Computed values

a-InGaZnO (In:Ga:Zn = 4:1:1), In atom (bonded to 6 O; 3.54 Å from the defect) at an O vacancy holding one H (charge +1; as H on metal; the missing O was bonded to 2 In and 1 Ga; nearest metals Ga at 1.7 Å, In at 2.4 Å, In at 2.6 Å, In at 3.3 Å and In at 3.6 Å); HSE06 on r2SCAN geometries (remark: such values missed their lab check, which had only other elements; a learned potential made the glass); ¹¹⁵In quadrupolar coupling constant C_Q 95 MHz
a-WO3, reaction W-O + NH3 → W-NH2 + H-O of one molecule with one W-O bond, representative W–O bond, 1.69 Å long, attacked W 6-coordinated by O, leaving O 1-coordinated by W; r2SCAN+rVV10 (remark: a learned potential made the glass; its cells are open ones, with large voids); calculated band gap E_g at Γ of the pristine host (no molecule present) 2.59 eV; calculated supercell band gap at Γ with the unreacted molecule nearby 2.66 eV
O vacancy near the interfaces of HfO2 over SiO2 on Si(001), 1.8 Å into the amorphous HfO2 from interface 3, the second interface of SiO2 with HfO2, at a site bonded to 3 Hf, Fermi level at the VBM of Si, against O2 molecules; HSE06 (remark: one site in one model; not checked against measurements); formation energy of the defect with charge q = +1 5.44 eV; formation energy of the defect with charge q = 0 6.66 eV
amorphous SiOCN with 11 at.% H (Si40O40N18C10H14 model), reaction Si-O + HBr → Si-Br + H-O of one molecule with one Si-O bond, for cleavage of one 1.63 Å bond selected for a low transition-state energy, where the attacked Si has 4 O neighbors and the departing O has 2 Si neighbors, with an Si–O–Si angle of 144°; transition-state theory on r2SCAN+rVV10 (remark: not checked against measurements; the glass is a bond-switching model; rough, as the saddle's unstable mode wasn't resolved; no tunnelling or back reaction); common logarithm of the preexponential factor A in s⁻¹ (T = 25 °C, zero-point contribution included) 10.8; log10 rate coefficient (s⁻¹, molecule already at the bond, 400 °C) 4.5; log₁₀ of the pseudo-first-order rate constant per bond in s⁻¹, in equilibrium with gas at 1 bar and 400 °C 1.9; common logarithm of the preexponential factor A in s⁻¹ (T = 400 °C, zero-point contribution included) 11.1; log10 rate coefficient (s⁻¹, molecule already at the bond, 900 °C) 7.4; log₁₀ of the pseudo-first-order rate constant per bond in s⁻¹, in equilibrium with gas at 1 bar and 900 °C 3.2
the gas-phase abstraction Ga(C2H5)3 + CH3 → Ga(CH3CH)(C2H5)2 + CH4; r2SCAN-D4//ωB97X-D3(BJ); molar reaction enthalpy Δ_rH at T = 298 K -48.6 kJ mol⁻¹
a-InGaZnO (In:Ga:Zn = 1:4:1), Zn atom (neighbours O at 1.95, 1.97, 2.03 and 2.07 Å; nearest metal Zn at 2.93 Å; 5.41 Å from the defect) at an O vacancy holding one H (charge 0; as H on metal; the missing O was bonded to 1 In and 2 Ga; nearest metals Ga at 1.7 Å, In at 2.2 Å, Ga at 2.9 Å, Ga at 3.2 Å and Ga at 3.6 Å); r2SCAN (remark: a learned potential made the glass; it may ionize in a larger cell; this form is never the stable one in HSE06); integrated s spin density within the atom's PAW sphere 0.006 electrons; on-site p spin magnetisation within the PAW radius 0.005 electrons; d spin density integrated over the atom's PAW sphere 0.007 electrons
InAlP2 (P-4m2) doped with germanium to 3.4×10²⁰ cm⁻³ (3.12% of the indium sites), neutral dopants arranged periodically in an ordered alloy, fixed undoped r2SCAN cell, without spin-orbit interaction; r2SCAN (remark: not checked against measurements); calculated mean energy of the majority-spin Ge s level in the gap above the valence band edge 1.61 eV; calculated lower edge of the majority-spin Ge s in-gap level relative to the valence band maximum 1.33 eV; calculated maximum energy of the majority-spin Ge s-derived gap states above the VBM 1.71 eV; occupation of the majority-spin Ge s level in the band gap 85 %; on-site Ge contribution to the majority-channel Ge s state in the forbidden gap 27 %
a parallel bilayer of GaSe-type AlSe on PtSe2 in AbC AbbA stacking, sites lettered from the bottom, anions in capitals, strained to a common lattice; LDA (remark: not checked against measurements); perpendicular distance between facing atomic planes of neighbouring layers 2.909 angstrom; electrostatic potential jump from the vacuum below to the vacuum above 333.2 mV; interlayer shear mode frequency in the rigid-layer approximation 18.4 cm^-1; rigid-layer breathing mode frequency 25.7 cm^-1
clean (0001) face of beta-Si3N4, etch step CHF3(g) → CHF (on 1 N) + 2 F (each on 1 Si), with the surface's Si-N parted, and Si-N and Si-N formed (CHF3 breaking its C-F bond), lateral cell size: 1.50 nm²; HSE06-D3(BJ)//r2SCAN+rVV10 (remark: the surface is metastable, as it has a lower form); calculated thin-slab bandgap (before the etch step, surface states included) 3.77 eV; highest occupied level of the slab relative to the vacuum level before reaction -6.76 eV; lowest unoccupied orbital energy of the initial slab on the absolute vacuum scale -2.99 eV; calculated gap between the highest occupied and lowest unoccupied levels of the thin slab at the TS, including surface states 1.32 eV; calculated band gap of the thin slab with adsorbed products, including surface states 2.72 eV
surface reaction CFO_ads → CF_ads + O_ads on single-crystal Ir(100); rev-vdW-DF2 (remark: not checked against measurements); ΔE_rxn (species adsorbed separately) -0.04 eV
N replacing O near the interface between an Al2O3 overlayer and GaN(0001), 1.1 Å into amorphous Al2O3 from interface 1, Ga face (0001) of GaN against Al2O3, site bonded to 2 Al + 1 Ga; HISS (remark: one site in one model; a metastable level in HSE06; includes a wider rearrangement of the stack; its depth differs with its charge; the same calculation in HSE06 missed its lab check); +2/+1 trap level above the GaN valence band edge 1.42 eV
HfZrO4 [Pc, monoclinic], W–vacancy complex (W_Hf–V_O), polar orthorhombic phase, Hf and Zr in alternate (001) planes, charge +1, spin 1/2, on the O site with 2 Hf and 2 Zr at a mean 2.19 Å, about C1 symmetry, nucleus: O with 1 W at 1.94 Å, 1 Hf at 2.19 Å and 1 Zr at 2.21 Å, 1.94 Å from the atom with the most spin; PBEsol on HSE06 geometries; ¹⁷O A_iso 1.68 MHz; anisotropic ¹⁷O hyperfine coupling constant b (A∥ = a + 2b) -6.51 MHz; ¹⁷O C_Q 2.59 MHz; Voronoi atomic spin population ρ 0.053 electrons